{"compound": "elemental silicon (Si)", "system": "Ge–Zn complex (Ge_{Si}–Zn_{Si}), charge +1, spin 3/2, about C3v symmetry, nucleus: Ge with 3 Si at 2.39 Å and 1 Zn at 2.49 Å, part of the defect, 2.49 Å from the atom with the most spin", "method": "r²SCAN on HSE06 geometries", "remark": "the ground state is unsure; probably depends on the cell's size; sensitive to the k-mesh", "net spin on the atom (in its Voronoi cell) [electrons]": 0.217}
{"compound": "4H-SiC", "space_group": "P63mc", "system": "F on C's site next to a vacancy of Si, 4H polytype, charge 0, spin 1/2, on the hexagonal site of C and the quasi-cubic site of Si, about C1 symmetry, nucleus: Si with 4 C at 1.83 to 1.90 Å, 1.83 Å from the atom with the most spin, the 3rd highest in isotropic coupling's size of 3 such", "method": "PBEsol on HSE06 geometries", "net spin on the atom (in its Voronoi cell) [electrons]": 0.016}
{"compound": "monoclinic hafnium dioxide", "system": "F–H complex (F_{i}–H_{i}), charge +1, spin 1/2, about C1 symmetry, nucleus: Hf with 7 O at 2.04 to 2.24 Å, 4.25 Å from the atom with the most spin", "method": "r²SCAN on HSE06 geometries", "net spin on the atom (in its Voronoi cell) [electrons]": 0.006}